First-principles data

* B2 ScAl: DFT (PBE) volume 19 Å³/atom
* TiMoN2 (P-3m1), +1% uniaxial strain along [1-100]: DFT (PBE) volume 10 Å³/atom